orthorhombic lanthanum copper silicide (La2Cu3Si3) (No. 38) by r2SCAN => plasma frequency 3.33 eV, rms Fermi velocity 4.89 ×10⁵ m/s, resistivity times mean free path 25.0 ×10⁻¹⁶ Ω m², lowest plasma frequency 2.87 eV, highest plasma frequency 3.77 eV, resistivity times mean free path along best axis 20.7 ×10⁻¹⁶ Ω m²
tetragonal Zr4CuAu intermetallic (No. 123) by r2SCAN => plasma frequency 3.28 eV, rms Fermi velocity 3.73 ×10⁵ m/s, resistivity times mean free path 18.9 ×10⁻¹⁶ Ω m², lowest plasma frequency 2.94 eV, highest plasma frequency 3.43 eV, resistivity times mean free path along best axis 16.5 ×10⁻¹⁶ Ω m²
cubic Ca2MgAl intermetallic (No. 225) by r2SCAN => plasma frequency 4.64 eV, rms Fermi velocity 7.08 ×10⁵ m/s, resistivity times mean free path 16.3 ×10⁻¹⁶ Ω m²
AgAu4Sb (Cmmm) by r2SCAN => plasma frequency 6.73 eV, rms Fermi velocity 10.2 ×10⁵ m/s, resistivity times mean free path 11.7 ×10⁻¹⁶ Ω m², lowest plasma frequency 5.96 eV, highest plasma frequency 7.45 eV, resistivity times mean free path along best axis 9.56 ×10⁻¹⁶ Ω m²
tetragonal lanthanum ruthenium phosphide (LaRu2P2) (No. 139) by r2SCAN => plasma frequency 4.37 eV, rms Fermi velocity 4.89 ×10⁵ m/s, resistivity times mean free path 13.7 ×10⁻¹⁶ Ω m², lowest plasma frequency 3.91 eV, highest plasma frequency 5.18 eV, resistivity times mean free path along best axis 9.17 ×10⁻¹⁶ Ω m²
hexagonal Tm5NiPb3 intermetallic (No. 193) by r2SCAN => plasma frequency 2.47 eV, rms Fermi velocity 2.79 ×10⁵ m/s, resistivity times mean free path 25.2 ×10⁻¹⁶ Ω m², lowest plasma frequency 1.96 eV, highest plasma frequency 3.25 eV, resistivity times mean free path along best axis 16.6 ×10⁻¹⁶ Ω m²
tetragonal holmium rhodium germanide (HoRh2Ge2) (No. 139) by r2SCAN => plasma frequency 4.14 eV, rms Fermi velocity 4.74 ×10⁵ m/s, resistivity times mean free path 16.2 ×10⁻¹⁶ Ω m², lowest plasma frequency 3.47 eV, highest plasma frequency 5.24 eV, resistivity times mean free path along best axis 11.4 ×10⁻¹⁶ Ω m²
rhombohedral Mn2Cu4InSn intermetallic (No. 166) by r2SCAN => plasma frequency 6.42 eV, rms Fermi velocity 9.53 ×10⁵ m/s, resistivity times mean free path 12.3 ×10⁻¹⁶ Ω m², lowest plasma frequency 6.33 eV, highest plasma frequency 6.46 eV, resistivity times mean free path along best axis 12.1 ×10⁻¹⁶ Ω m²
YbAuSi (Imm2) by r2SCAN => plasma frequency 3.21 eV, rms Fermi velocity 3.86 ×10⁵ m/s, resistivity times mean free path 19.4 ×10⁻¹⁶ Ω m², lowest plasma frequency 2.81 eV, highest plasma frequency 3.52 eV, resistivity times mean free path along best axis 15.9 ×10⁻¹⁶ Ω m²
monoclinic Y8NiSn2 intermetallic (No. 12) by r2SCAN => plasma frequency 1.62 eV, rms Fermi velocity 2.02 ×10⁵ m/s, resistivity times mean free path 39.8 ×10⁻¹⁶ Ω m², lowest plasma frequency 1.35 eV, highest plasma frequency 1.88 eV, resistivity times mean free path along best axis 31.2 ×10⁻¹⁶ Ω m²
Ag4Au4In (I4/mmm) by r2SCAN => plasma frequency 7.48 eV, rms Fermi velocity 11.8 ×10⁵ m/s, resistivity times mean free path 10.7 ×10⁻¹⁶ Ω m², lowest plasma frequency 7.46 eV, highest plasma frequency 7.51 eV, resistivity times mean free path along best axis 10.6 ×10⁻¹⁶ Ω m²
rhombohedral Sc3NbCo8 intermetallic (No. 160) by r2SCAN => plasma frequency 2.69 eV, rms Fermi velocity 1.97 ×10⁵ m/s, resistivity times mean free path 15.3 ×10⁻¹⁶ Ω m², lowest plasma frequency 2.44 eV, highest plasma frequency 2.81 eV, resistivity times mean free path along best axis 14.3 ×10⁻¹⁶ Ω m²
HfPt2Cu (I4/mmm) by r2SCAN => plasma frequency 5.04 eV, rms Fermi velocity 6.55 ×10⁵ m/s, resistivity times mean free path 13.5 ×10⁻¹⁶ Ω m², lowest plasma frequency 4.18 eV, highest plasma frequency 6.43 eV, resistivity times mean free path along best axis 8.29 ×10⁻¹⁶ Ω m²
orthorhombic Ag2Al intermetallic (No. 62) by r2SCAN => plasma frequency 7.61 eV, rms Fermi velocity 12.1 ×10⁵ m/s, resistivity times mean free path 10.6 ×10⁻¹⁶ Ω m², lowest plasma frequency 7.43 eV, highest plasma frequency 7.74 eV, resistivity times mean free path along best axis 10.2 ×10⁻¹⁶ Ω m²
cubic ZrP (zirconium monophosphide) (No. 225) by r2SCAN => plasma frequency 6.72 eV, rms Fermi velocity 8.40 ×10⁵ m/s, resistivity times mean free path 9.46 ×10⁻¹⁶ Ω m²
monoclinic La2RhCu2 intermetallic (No. 12) by r2SCAN => plasma frequency 2.71 eV, rms Fermi velocity 3.07 ×10⁵ m/s, resistivity times mean free path 22.2 ×10⁻¹⁶ Ω m², lowest plasma frequency 2.36 eV, highest plasma frequency 3.07 eV, resistivity times mean free path along best axis 18.7 ×10⁻¹⁶ Ω m²
monoclinic CoAl3 intermetallic (No. 12) by r2SCAN => plasma frequency 3.17 eV, rms Fermi velocity 4.75 ×10⁵ m/s, resistivity times mean free path 24.8 ×10⁻¹⁶ Ω m², lowest plasma frequency 1.79 eV, highest plasma frequency 4.32 eV, resistivity times mean free path along best axis 14.1 ×10⁻¹⁶ Ω m²
orthorhombic Sb2Si2Y5 (No. 64) by r2SCAN+rVV10 => plasma frequency 1.96 eV, rms Fermi velocity 2.32 ×10⁵ m/s, resistivity times mean free path 32.8 ×10⁻¹⁶ Ω m², lowest plasma frequency 1.50 eV, highest plasma frequency 2.19 eV, resistivity times mean free path along best axis 28.5 ×10⁻¹⁶ Ω m²
hexagonal ScCu5 intermetallic (No. 191) by r2SCAN => plasma frequency 5.63 eV, rms Fermi velocity 5.72 ×10⁵ m/s, resistivity times mean free path 9.70 ×10⁻¹⁶ Ω m², lowest plasma frequency 4.55 eV, highest plasma frequency 7.33 eV, resistivity times mean free path along best axis 6.27 ×10⁻¹⁶ Ω m²
tetragonal barium gold zinc germanide (Ba2Au4ZnGe3) (No. 115) by r2SCAN => plasma frequency 4.15 eV, rms Fermi velocity 6.08 ×10⁵ m/s, resistivity times mean free path 18.5 ×10⁻¹⁶ Ω m², lowest plasma frequency 3.16 eV, highest plasma frequency 4.56 eV, resistivity times mean free path along best axis 15.5 ×10⁻¹⁶ Ω m²
tetragonal Y2IrAu3Ga4 intermetallic (No. 115) by r2SCAN => plasma frequency 4.57 eV, rms Fermi velocity 5.93 ×10⁵ m/s, resistivity times mean free path 14.6 ×10⁻¹⁶ Ω m², lowest plasma frequency 4.31 eV, highest plasma frequency 4.69 eV, resistivity times mean free path along best axis 13.6 ×10⁻¹⁶ Ω m²
tetragonal V2WCr intermetallic (No. 123) by r2SCAN => plasma frequency 5.59 eV, rms Fermi velocity 4.17 ×10⁵ m/s, resistivity times mean free path 7.49 ×10⁻¹⁶ Ω m², lowest plasma frequency 4.06 eV, highest plasma frequency 6.22 eV, resistivity times mean free path along best axis 5.98 ×10⁻¹⁶ Ω m²
monoclinic BIr2Si2Sr2 (No. 12) by r2SCAN => plasma frequency 3.32 eV, rms Fermi velocity 5.30 ×10⁵ m/s, resistivity times mean free path 25.1 ×10⁻¹⁶ Ω m², lowest plasma frequency 1.96 eV, highest plasma frequency 4.67 eV, resistivity times mean free path along best axis 13.4 ×10⁻¹⁶ Ω m²
Cu15AuZn4 (P4/mmm) by r2SCAN => plasma frequency 7.59 eV, rms Fermi velocity 9.83 ×10⁵ m/s, resistivity times mean free path 8.69 ×10⁻¹⁶ Ω m², lowest plasma frequency 7.06 eV, highest plasma frequency 7.84 eV, resistivity times mean free path along best axis 8.24 ×10⁻¹⁶ Ω m²